DFT results

Formula	Space group	Case	Functional	Remark	Result	experiment
Pb2SeTe(010) slab	C2/m, no. 12	17.8 Å slab	HSE06	-	E_surf 0.25 J/m^2	-
Ge2HfTaV2	P4mm, no. 99	neutral Ta vacancy, supercell of 24 atoms	r2SCAN	-	average outward breathing displacement of the defect's nearest neighbours -0.073 angstrom; maximum host-atom displacement Δr_max 0.093 angstrom	-
BaCaZn	P4/nmm, no. 129	Cu on the Zn site, 1 in every 8 substituted	r2SCAN	-	average DOS within approximately ±0.4 eV of the Fermi level 0.901 states/eV per atom	-
Pu(100) slab	Fddd, no. 70	9.6 Å slab	HSE06	-	calculated electronic band gap 0.00 eV	bulk Pu (γ, orthorhombic, Fddd): band gap 0 eV (metallic, no gap)
cubic NZr	-	Pt on the Zr site, 1 in every 27 substituted	PET-MAD-S 1.6 (machine-learned potential)	-	substitutional energy 5.61 eV	-
Ca2InMgO	P4/mmm, no. 123	-	SevenNet-0 (machine-learned potential)	doubtful: it relaxed to a cell whose proportions differ from the given one's by over 8%	cell volume per atom 21.0 A^3/atom	-
TiO	P-62m	Ce substituting for Ti (6-fold site), 16.7% Ce	HSE06	doubtful: the average over energy may be far from the value at the Fermi level itself, and can even change the other way	average DOS within approximately ±0.4 eV of the Fermi level 0.087 states/eV per atom	-
AgRh3NiPt4	Fmm2	-	r²SCAN+rVV10	doubtful: it includes the strain energy of another functional's geometry	ΔHf 0.04 eV per atom	-